First-principles data

Within r2SCAN+U, lithium lanthanum cerium fluoride (Li2LaCeF8) (I-4, no. 82) is found to have a volume of 13.6 Å^3/atom.
Within r2SCAN+U+rVV10, CrO5P (P-1, no. 2) is found to have a formation energy per atom of -2.02 eV per atom.
CsGeClF2 (P2_1/m, no. 11) was studied in r2SCAN+rVV10, where its mean net atomic charge of Cs from Bader analysis equals 0.91 e, its mean net atomic charge of Ge from Bader analysis equals 1.35 e, its mean net atomic charge of Cl from Bader analysis equals -0.70 e and its mean net atomic charge of F from Bader analysis equals -0.78 e.
cesium mercury chloride (Cs3HgCl5) (I4/mcm, no. 140) was studied in r2SCAN+rVV10, where its ΔE_hull equals 9 meV atom⁻¹, its atomization energy per atom equals 2.94 eV per atom, its ρ_calc equals 4.16 g/cc and its energy of formation including the spin-orbit interaction equals -1.868 eV per atom.